At the HSEsol level, Cs2LiMnI6 (P-3m1) shows a computed E_g of 0.0 eV.

According to PBEsol, Zr8W (I4/mmm) (-1% biaxial strain in the (001) plane) has an average DOS within approximately ±0.2 eV of the Fermi level of 1.554 states/eV per atom, an E_strain of 1.466 meV atom⁻¹ and an avg. in-plane stress (+ = tension) of -1.006 GPa.

At the r2SCAN level, ε-dititanium nitride (+2.4% biaxial strain in the (100) plane) shows an average DOS within approximately ±0.2 eV of the Fermi level of 0.476 states/eV per atom, an E_strain of 15.41 meV atom⁻¹ and an avg. in-plane stress (+ = tension) of 8.392 GPa.

At the PBEsol+DMFT level, SrBiFeSnO6 (R3) (on the lattice of SrBiFeTiO6) shows a highest long-lived on-site d-electron moment in the paramagnetic (PM) phase of 4.688 Bohr magnetons and a largest equal-time local magnetic moment of any d shell of 4.717 Bohr magnetons.

According to r2SCAN, ordered Sn0.25Ge0.75O2 (C2/m) has an average volume per atom of 10 Å^3/atom.

According to optB86b-vdW, Zr5Te4 (I4/m) (-4.5% biaxial strain in the (001) plane, other dimensions held) has a computed E_g of 0.0 eV.

According to PBEsol, Fe3Co (P2/m) has an E_f of 0.0 eV per atom.

According to LDA, Ca3Ti2O7 (Imm2) has a hole eff. mass (directional harmonic avg.) of 1.394 mₑ.

According to SevenNet-l3i5 (machine-learned potential), Hg2CdO3 (Cmc21) has an average volume per atom of 18 Å^3/atom.

At the HSE06 level, Zn6S3Se2Te (R3m) (+1.5% shear strain between [0001] and [1-100]) shows a computed E_g of 1.3 eV.

At the PBEsol level, Pd6AuCu (P4/mmm) (-2.4% uniaxial strain along [001]) shows an E_strain of 2.682 meV atom⁻¹ and an axial stress under uniaxial loading (tensile positive) of -2.240 GPa.

According to r2SCAN+rVV10, VSn2PtSe8 (P3m1) (+0.8% uniaxial strain along [0001]) has an average DOS within approximately ±0.4 eV of the Fermi level of 0.283 states/eV per atom, a spin polarization ratio near the Fermi energy of 68.35 % and a largest local spin magnetic moment μ_spin of 1.685 Bohr magnetons.

At the LDA level, FeCo4Cu3 (Pmmm) (+3% biaxial strain in the (100) plane) shows an average DOS within approximately ±0.2 eV of the Fermi level of 1.063 states/eV per atom, a spin polarization ratio near the Fermi energy of -65.05 % and a largest local spin magnetic moment μ_spin of 2.510 Bohr magnetons.

According to PBEsol, ordered Hg0.4Mg0.6S0.2Se0.8 (R3m) (+0.8% uniaxial strain along [0001]) has an E_strain of 0.294 meV atom⁻¹ and an axial stress under uniaxial loading (tensile positive) of 0.463 GPa.

At the LAK level, Sn2MgO3 (Pmn21) shows a hole eff. mass (directional harmonic avg.) of 0.553 mₑ and a median optical transition energy of 4.347 eV.

At the CHGNet 0.3.0 (machine-learned potential) level, vacancy-ordered double perovskite rubidium hexachloroplatinate (+1% biaxial strain in the (001) plane, other dimensions held) shows an E_strain of 0.523 meV atom⁻¹ and an avg. in-plane stress (+ = tension) of 0.281 GPa.

At the MS2 level, Au2ZnGeS2Se2 (Fmm2) shows a computed E_g of 0.0 eV.

At the GAM level, TiCo2Ni (I-4m2) (remark: doubtful) shows an average volume per atom of 12 Å^3/atom.

When HfSi (Pnma) is measured, the density is 10.28 g/cm³ (X-ray). At the r2SCAN level, HfSi (P63/mmc) shows a mass per unit volume of 7.237 g/cm³, an average nearest-neighbour interatomic distance of 2.613 angstrom, a unit cell dimension a of 4.577 angstrom, a c-axis lattice parameter of 5.225 angstrom and a min. NN distance for Hf of 2.613 angstrom.

According to PET-OMat-S (machine-learned potential), barium zirconate (BaZrO3) (I4/mcm) (+2.25% shear strain between [110] and [001]) (remark: doubtful) has an E_strain of 2.023 meV atom⁻¹ and a shear stress of 1.891 GPa.

At the r2SCAN level, TaNi6Cd (P4/mmm) (-2% biaxial strain in the (001) plane) shows a R at 589 nm of 65.11 %, a refractive index at a wavelength of 589 nm of 2.724, an imaginary refractive index (589 nm) of 4.167, a refractive index at a wavelength of 193 nm of 1.198 and an imaginary refractive index (193 nm) of 2.039.

At the PET-MAD-S 1.6 (machine-learned potential) level, barium chromate (BaCrO4) (I41/a) (remark: without LO-TO splitting) shows a maximum zone-center phonon frequency (no LO-TO splitting) of 923 cm-1.

According to r2SCAN, Na3Mn2BiO6 (C2/m) has an average volume per atom of 12 Å^3/atom.

As measured, WS2 (P63/mmc) has a Young's modulus of 302.4 GPa (monolayer). At the GFN1-xTB (tight binding) level, 3R-WS2 (R3m) (remark: doubtful: it relaxed to a cell whose proportions differ from the given one's by over 8%) shows a polycrystalline shear modulus in the Voigt-Reuss-Hill approximation of 38.56 GPa, a Hill Young's modulus E_H of 95.87 GPa, a ΔE relative to 2H of -1.13 meV atom⁻¹ and a ν_H of 0.243.